Computed values

Rh2Ga2Ge (P-3m1), Pb substituting for Ga, 1 in 12 | r2SCAN | lattice parameter along the a axis: 4.178 Å | lattice constant c: 5.269 Å | average distance from the dopant site to its 11 nearest neighbors: 2.964 Å | relative change in volume per atom: 2.776 %
Al2Si2S5O (Cm, monoclinic) | r2SCAN | theoretical energy band gap: 2.4 eV
ordered Cd0.5Hg0.5Se (I-42d, tetragonal), neutral missing Hg atom, 32 atoms per supercell, pure elements as reference | MS1 (remark: doubtful: it includes the strain energy of another functional's geometry) | formation energy: 2.3 eV
ruthenium(IV) oxide (100) (C2/m, monoclinic), film thickness 6.9 Å | r2SCAN | surface energy: 1.3 J m⁻²
ordered Sc0.375Ga0.375Al0.25N (Cmm2, orthorhombic) | r2SCAN | theoretical max. energy gap near E_F: 2.941 eV | theoretical E_LUMO − E_HOMO: 2.941 eV
Ba3ZnN2O (110) (P4/mmm, tetragonal), film thickness 5.7 Å | r2SCAN | VBM depth below vacuum: 2.1 eV
Zr6InSb (Pm-3, cubic) | PET-OMAD-S (machine-learned potential) | atomic volume: 21 Å^3/atom
potassium hexafluoroosmate(V) (R-3, rhombohedral) | LDA | theoretical max. energy gap near E_F: 0.905 eV | theoretical E_LUMO − E_HOMO: 0.905 eV
perovskite LuGaO3 (Pnma, orthorhombic) | r2SCAN+rVV10 | atomic volume: 11 Å^3/atom
ordered Hg0.25Zn0.75S0.5Se0.5 (P3m1, trigonal), neutral missing Hg atom (next to 4 Se), 48 atoms per supercell, pure elements as reference | optB88-vdW (remark: doubtful: it includes the strain energy of another functional's geometry) | formation energy: 0.6 eV
TiV5 (C2/m, monoclinic), substitutional Hf on the Ti site, 1 out of 4 | MS-PBEl | D(E) averaged from about 0.4 eV below to about 0.4 eV above E_F: 1.554 states/eV per atom
Ba2ZrFeO6 (I4/mmm, tetragonal), neutral missing O atom, 30 atoms per supercell | GAM | D(E) averaged from about 0.4 eV below to about 0.4 eV above E_F: 0.123 states/eV per atom | electron spin polarization in an energy window around E_F: 86.23 % | total spin magnetic moment of the cell: 14 Bohr magnetons | maximum spin magnetic moment on a single atom: 3.885 Bohr magnetons